Calculated properties

Formula & Space group & Case & Theory & Remark & Result & measured \\
\hline
BiS3Sb3Te3 & Cm & nanosheet, 1 layer & DFT-LDA & doubtful & ionization potential (IP) 6.05 eV & - \\
Cr2O5 & Pmmn & - & revPBE & doubtful: it includes the strain energy of another functional's geometry & formation energy from the elements -1.64 eV/atom & - \\
C6Li & P6/mmm & (10-10) surface, 11.2 Å film & optB88-vdW & - & calculated energy band gap 0.00 eV & bulk C6Li (P6/mmm): band gap 0 eV (a metal, no gap) \\
spinel iron chromite & - & neutral Fe-on-Cr antisite defect, 28-atom cell & GGA-PBE & - & average outward movement of the atoms coordinating the defect site 0.069 angstrom; largest atomic shift in the host crystal 0.077 angstrom & - \\
MoS3SeW & P3m1 & neutral S monovacancy (site 6 of 6), 36-atom cell, from the pure elements & PBE+D3(BJ) & - & E_f 3.56 eV & - \\
yttrium monoselenide & Immm & - & r2SCAN+rVV10 & - & density of electronic states g(E) within roughly 0.4 eV on either side of the Fermi level 0.458 states/eV per atom & - \\
O4TiV & P-421m & (100) surface, 6.8 Å film & SevenNet-0 (machine-learned potential) & - & surface energy per unit area 0.59 J/m² & - \\
B1 cadmium oxide & - & (001) surface, 7.1 Å film & HSE & - & ionization potential (IP) 5.65 eV & - \\
baddeleyite titanium dioxide & - & (010) surface, 7.3 Å film & GGA-PBEsol & - & electron affinity (EA) 3.84 eV & TiO2 (phase not stated): electron affinity 4.1 eV (from conduction band minimum versus vacuum) \\
Co3Au & Pm-3m & (111) surface, 4.2 Å film & GGA-PBE & - & highest spin magnetic moment among all atomic sites 1.829 μ_B & - \\
I4MgZn & P2/m & nanosheet, 1 layer & PBE+D3(BJ) & - & mean nearest-neighbour distance 2.870 angstrom; thickness d from the bottommost to the topmost atom 3.353 angstrom; a 4.076 angstrom; b lattice parameter 7.078 angstrom & - \\
HfN2Ta & Amm2 & - & GGA-PBEsol & - & density of electronic states g(E) within roughly 0.4 eV on either side of the Fermi level 0.321 states/eV per atom & - \\